Computed values

When the (110) face of CsInBr3 [#2] (8.4 Å film) is calculated with DFT (LDA) (remark: doubtful: it includes the strain energy of another functional's geometry), the γ_surf is 0.28 J/m2.

When the (010) face of Ag2NiGaF8 [#65] (11.1 Å film) is calculated with r2SCAN+rVV10 (remark: doubtful: it includes the strain energy of another functional's geometry), the γ_surf is 0.30 J/m2.